Formula & Method & Remark & Static relative permittivity of the film normal to the interface \\
\hline
zinc-blende BN(110) on WN(0001) & r²SCAN+rVV10 & this method missed its lab check & 7.13 \\
LaScO3(100) on body-centered cubic W(110) & r²SCAN+rVV10 & this method missed its lab check & 28.0 \\
LaOCl(001) on MoN(10-10) & r²SCAN+rVV10 & this method missed its lab check & 10.5 \\
BeO(11-20) on Mo(100) & r²SCAN+rVV10 & this method missed its lab check & 6.70 \\
F-43m BN(110) on P42/mnm IrO2(100) & r²SCAN+rVV10 & this method missed its lab check & 7.14 \\
AlF3(11-20) on Au(110) & r²SCAN+rVV10 & this method missed its lab check & 4.80 \\
La2SiO5(010) on TaC(100) & r²SCAN+rVV10 & this method missed its lab check & 14.8 \\
P42/mnm MgF2(100) on Im-3m W(110) & r²SCAN+rVV10 & this method missed its lab check & 5.37 \\
CaF2(111) on Ag(111) & r²SCAN+rVV10 & this method missed its lab check & 6.89 \\
Zr3GeO8(101) on WN(0001) & r²SCAN+rVV10 & this method missed its lab check & 26.4 \\
ferroelectric orthorhombic HfO2(110) on RuAl(110) & r²SCAN+rVV10 & this method missed its lab check & 20.8 \\
YScO3(100) on Pd(110) & r²SCAN+rVV10 & this method missed its lab check & 20.2 \\